{"formula": "α-cristobalite SiO2(101) slab with 4.9 single Si–OH groups per square nanometer of surface", "case": "reaction O-GaEt(OH)* + H2O → O-Ga(OH)2* + C2H6 (co-reactant's ligand exchange; following O-H* + GaEt3 → O-GaEt2* + C2H6 and then O-GaEt2* + H2O → O-GaEt(OH)* + C2H6; the grafted Ga is bonded to one O and one OH of the surface), 1.63 nm² cell", "xc": "HSE06-D3(BJ)//r²SCAN+rVV10 with a ωB97M-V cluster correction", "remark": "not checked against measurements; includes a rearrangement of the surface", "energy of adsorption of the unreacted species (exothermic taken as negative) [eV]": -0.99}